AlScZr2 in Fm-3m by PET-OMat-S (machine-learned potential) → lowest optical phonon at the zone centre (negative if imaginary) 121.0 cm⁻¹
GaNaSe2 in I4/mcm by PET-OMat-S (machine-learned potential) → lowest optical phonon at the zone centre (negative if imaginary) 55.33 cm⁻¹